formula & case & theory & remark & result \\
\hline
bare TiN(100) slab & Mo(CO)6 adsorbed on a full inhibitor layer of butanal (bound by butanal → C4H7O* + ½ H2; 5.6 per nm²), less one molecule per cell,, surface cell area 1.78 nm², p = 10 Pa & transition-state theory on rev-vdW-DF2//r2SCAN+rVV10 & not checked against measurements; with estimated vibrations & log10 of the equilibrium fractional coverage by the intact molecule, ignoring reactions (250 °C) -10.1 \\
a-HfO$_{2}$ slab with 6.7 surface OH per nm² & tris(methylcyclopentadienyl)yttrium adsorbed on a full inhibitor layer of butanethiol (bound by BuSH + OH* → C4H9S* + H2O; 3.3 per nm²), surface cell area 1.19 nm², p = 10 Pa & transition-state theory on optB88-vdW//r2SCAN+rVV10 & not checked against measurements; crowded by its periodic images; one patch of a glass that a learned potential made; with estimated vibrations & log10 of the equilibrium fractional coverage by the intact molecule, ignoring reactions (250 °C) -3.0 \\
Ru(0001), with a quarter layer of O in hcp hollows (2×2) & MoO2Cl2 adsorbed on a full inhibitor layer of (dimethylamino)trimethylsilane (bound by SiMe3(NMe2) → SiC3H9* + C2H6N*; 1.1 per nm²), 1.76 nm² cell, gas at 10 Pa & transition-state theory on rev-vdW-DF2//r2SCAN+rVV10 & not checked against measurements; its electronic state is in doubt; the inhibitors move aside, over an unknown barrier; with estimated vibrations & log10 of the equilibrium fractional coverage by the intact molecule, ignoring reactions (400 °C) -4.5 \\
W (110), bare & tricarbonyl(trimethylenemethane)ruthenium adsorbed on a full inhibitor layer of aniline (bound by aniline → C6H6N* + ½ H2; 2.7 per nm²), less one molecule per cell,, surface cell area 1.48 nm², p = 10 Pa & transition-state theory on r2SCAN+rVV10 & not checked against measurements; with estimated vibrations & log10 of the equilibrium fractional coverage by the intact molecule, ignoring reactions (250 °C) 0.0 \\